Computed values

[r2SCAN] hexagonal PtTi2As2 (P63/mmc): computed E_gap with SO coupling = 0.00 eV
[r2SCAN] orthorhombic Ag4CaGe2 (Cmmm): modulus of rigidity = 27.5 GPa, Young's modulus = 73.9 GPa, Poisson coefficient = 0.34, density = 7.49 g/cm3, B = 76.9 GPa, universal anisotropic index = 0.67